compound, symmetry, system, theory, remark, result
alpha-quartz SiO2, P3221, "C interstitial (C_{i}), charge -1, C1 symmetry, local vibrational mode: the highest of 2, mainly a stretch of O-C", RPBE at r2SCAN's lattice, "its lab check passed, but had no case like this", vibrational frequency in the harmonic approximation 1284 cm-1
hydroxylated (-111) surface of monoclinic HfO2 with 2.3 terminal OH/nm² and 2.3 bridging OH/nm², -, "band of the O-H stretch of hydrogen-bonded OH bonded to two Hf (the highest in wavenumber of 3 such; one mode per cell) at the reacting site after the step (O)2HfCl2* + H2O → (O)2HfCl(OH)* + HCl (earlier: HfCl4 binds at O-H and loses Cl as HCl, then the grafted group loses Cl as HCl to another O-H), 1.3 nm² cell", r2SCAN+rVV10, such values missed their lab check in r2SCAN+rVV10; the product may have lower forms, vibrational frequency in the harmonic approximation 3641 cm-1; harmonic vibrational frequency upon H-to-D isotopic substitution 2650 cm-1
Si, -, "C-O pair (C_{i}–O_{i}), charge +1, Cs symmetry, local vibrational mode: the 2nd highest of 4", PBEsol at r2SCAN's lattice, -, "harmonic vibrational frequency (64-site supercell, single k-point) 778 cm-1"
gaseous BiH3⁻, -, "doublet, anion of: bismuth trihydride", ωB97X-D3(BJ), the ion is at best metastable, "ω_harm (mode 1 of 6, numbered by increasing wavenumber) 439 cm-1; ω_harm (mode 2 of 6, numbered by increasing wavenumber) 576 cm-1; ω_harm (mode 3 of 6, numbered by increasing wavenumber) 672 cm-1; ω_harm (mode 4 of 6, numbered by increasing wavenumber) 826 cm-1; ω_harm (mode 5 of 6, numbered by increasing wavenumber) 1236 cm-1; ω_harm (mode 6 of 6, numbered by increasing wavenumber) 1800 cm-1"
"fluorinated β-Ga2O3(010), with 2.9 terminal F and 8.7 bridging F per nm²", -, "band of the antisymmetric Ga-F stretch of F bonded to two Ga (mixed with the skeletal bend at Ga bonded to two F and three O; 4 modes per cell), 1.4 nm² cell", rev-vdW-DF2, such values missed their lab check in r2SCAN+rVV10, ω_harm (intensity-weighted mean) 519 cm-1
monoclinic InGaZnO4, P2/m, "Al-H pair (Al_{Ga}–H_{i}), Ga and Zn ordered in rows, charge +1, C1 but nearly Cs symmetry, local vibrational mode: the 2nd highest of 4, a bend or wag of H across its bond to O", RPBE at r2SCAN's lattice, -, vibrational frequency in the harmonic approximation 847 cm-1
AlN, -, "Ti-H pair (Ti_{Al}–H_{i}), charge 0, Cs symmetry, local vibrational mode: the 3rd highest of 3", RPBE at r2SCAN's lattice, -, vibrational frequency in the harmonic approximation 1240 cm-1
β-Si3N4(0001) with 6.0 NH2 and 6.0 NH per nm², -, "band of the scissor of NH2 bonded to two Si (one mode per cell) at the reacting site after the step N-H* + MoF6 → N-MoF5* + HF, 1.5 nm² cell", GGA-PBEsol, such values missed their lab check in r2SCAN+rVV10; the product may have lower forms, vibrational frequency in the harmonic approximation 1530 cm-1
zinc-blende SiGe, F-43m, "F-H pair (F_{i}–H_{i}), an ordered alloy, charge 0, C3v symmetry, local vibrational mode: the 2nd highest of 5, mainly a stretch of Si-F", RPBE at r2SCAN's lattice, -, "harmonic vibrational frequency (64-site supercell, single k-point) 555 cm-1"
GaN, -, "H interstitial (H_{i}), charge +1, C3v symmetry, local vibrational mode: the highest of 2, mainly a stretch of N-H", r2SCAN meta-GGA, -, vibrational frequency in the harmonic approximation 3568 cm-1; wavenumber ν̃ in the harmonic approximation for ²H on the defect's H site 2596 cm-1; harmonic vibrational frequency with one ¹⁴N atom 1.01 Å from the defect's H replaced by ¹⁵N 3561 cm-1
"hydroxylated monoclinic ZrO2(-111), with 4.5 bridging OH per nm²", -, "band of the symmetric Mo-O stretch of O bonded to Mo and Zr (mixed with the skeletal bend at Zr bonded to seven O; one mode per cell) at the reacting site after the step O-H* + MoO2Cl2 → O-MoO2Cl* + HCl, 1.3 nm² cell", GGA-PBEsol, such values missed their lab check in r2SCAN+rVV10; the product may have lower forms, vibrational frequency in the harmonic approximation 863 cm-1
molybdenite (MoS2), P63/mmc, "O-W pair (OS–WMo), 2H polytype, at the measured lattice, charge 0, Cs symmetry, local vibrational mode: the 3rd highest of 3", GGA-PBEsol, may lie within the host's longitudinal optical band, vibrational frequency in the harmonic approximation 476 cm-1
amorphous Al2O3 with 7.2 OH/nm², -, "band of the O-H stretch of OH bonded to two Al (the 2nd highest in wavenumber of 3 such; one mode per cell), 1.1 nm² cell", GGA-PBEsol, "such values missed their lab check in r2SCAN+rVV10; one small patch, and a learned potential made the glass", vibrational frequency in the harmonic approximation 3575 cm-1
zinc-blende GaAs, F-43m, "C on As's site, charge -1, Td symmetry, local vibrational mode: the only one, 3-fold degenerate", RPBE at r2SCAN's lattice, -, "harmonic vibrational frequency (64-site supercell, single k-point) 563 cm-1"
gaseous SOBr2⁻, -, "doublet, anion of: thionyl bromide", ωB97X-D3(BJ), -, "ω_harm (mode 1 of 6, numbered by increasing wavenumber) 98 cm-1; ω_harm (mode 2 of 6, numbered by increasing wavenumber) 100 cm-1; ω_harm (mode 3 of 6, numbered by increasing wavenumber) 148 cm-1; ω_harm (mode 4 of 6, numbered by increasing wavenumber) 153 cm-1; ω_harm (mode 5 of 6, numbered by increasing wavenumber) 337 cm-1; ω_harm (mode 6 of 6, numbered by increasing wavenumber) 1212 cm-1"
gaseous ReCl3, -, name: rhenium trichloride, ωB97X-D3(BJ), -, "ω_harm (mode 1 of 6, numbered by increasing wavenumber) 40 cm-1; ω_harm (mode 2 of 6, numbered by increasing wavenumber) 80 cm-1; ω_harm (mode 3 of 6, numbered by increasing wavenumber) 133 cm-1; ω_harm (mode 4 of 6, numbered by increasing wavenumber) 390 cm-1; ω_harm (mode 5 of 6, numbered by increasing wavenumber) 408 cm-1; ω_harm (mode 6 of 6, numbered by increasing wavenumber) 418 cm-1"
clean Ge(001)-2×1, -, "band of the scissor of SiH2 bonded to Ge and Si (mixed with the antisymmetric deformation of SiH3 bonded to Si; one mode per cell) at the reacting site after the step Si2H6(g) → Si2H5* + H* (at neighbouring atoms of two dimers in one row (bare Ge and bare Ge)), 2.6 nm² cell", r2SCAN+rVV10, the product may have lower forms, vibrational frequency in the harmonic approximation 910 cm-1; harmonic vibrational frequency upon H-to-D isotopic substitution 656 cm-1
gaseous CoCl2Br, -, name: bromodichlorocobalt, ωB97X-D3(BJ), -, "ω_harm (mode 1 of 6, numbered by increasing wavenumber) 90 cm-1; ω_harm (mode 2 of 6, numbered by increasing wavenumber) 102 cm-1; ω_harm (mode 3 of 6, numbered by increasing wavenumber) 103 cm-1; ω_harm (mode 4 of 6, numbered by increasing wavenumber) 301 cm-1; ω_harm (mode 5 of 6, numbered by increasing wavenumber) 431 cm-1; ω_harm (mode 6 of 6, numbered by increasing wavenumber) 477 cm-1"
monoclinic HfZrO4, Pc, "H-O pair (H_{i}–O_{i}), polar orthorhombic phase, Hf and Zr in alternate (001) planes, charge -1, at a 3-fold site of O, C1 symmetry, local vibrational mode: the 3rd highest of 3 found about its light atoms, a bend or wag of H across its bond to O", PBEsol at r2SCAN's lattice, further local modes may be missing, vibrational frequency in the harmonic approximation 926 cm-1
gaseous PtF3, -, name: platinum trifluoride, ωB97X-D3(BJ), -, "ω_harm (mode 1 of 6, numbered by increasing wavenumber) 119 cm-1; ω_harm (mode 2 of 6, numbered by increasing wavenumber) 150 cm-1; ω_harm (mode 3 of 6, numbered by increasing wavenumber) 251 cm-1; ω_harm (mode 4 of 6, numbered by increasing wavenumber) 655 cm-1; ω_harm (mode 5 of 6, numbered by increasing wavenumber) 691 cm-1; ω_harm (mode 6 of 6, numbered by increasing wavenumber) 699 cm-1"
bare Co(0001) surface, -, "band of the skeletal bend at S bonded to C and three Co (mixed with the Co-S stretch of S bonded to C and three Co; skeletal bend at Co bonded to 9 Co and S; one mode per cell) at the reacting site after the step EtSH → SEt* + H* (EtSH dissociates at a bond to H), 0.8 nm² cell", r2SCAN+rVV10, such values missed their lab check in r2SCAN+rVV10; the product may have lower forms, vibrational frequency in the harmonic approximation 379 cm-1; harmonic vibrational frequency upon H-to-D isotopic substitution 355 cm-1
4H-SiC, -, "C-O pair (C_{Si}–O_{i}), 4H polytype, charge 0, C1 symmetry, local vibrational mode: the 2nd highest of 6", RPBE at r2SCAN's lattice, may lie within the host's longitudinal optical band, vibrational frequency in the harmonic approximation 990 cm-1
bixbyite In2O3, Ia-3, "Al on In's site next to C on O's site, charge +2, C1 symmetry, local vibrational mode: the 2nd highest of 7, an asymmetric O-C-O stretch", HSE06 at r2SCAN's lattice, "its lab check passed, but had no case like this; the structure may be metastable in r2SCAN", vibrational frequency in the harmonic approximation 1431 cm-1